| formula | functional | remark | hole barrier height [eV] |
|---|---|---|---|
| a-Ta0.6Al0.4O2.1–4H-SiC interface | r²SCAN with hybrid band edges | a learned potential made the glass | 2.472 |